DFT results

According to r²SCAN+U, the (2 1 0) cubic KMnF₃ surface (terminated by half a layer of KF over MnF₂) has an ESS − EV (filled surface states) of 0.25 eV, an unoccupied surface-state position below the conduction band edge of 0.98 eV and an isotropic surface stress f (tensile positive) of 0.4 N/m.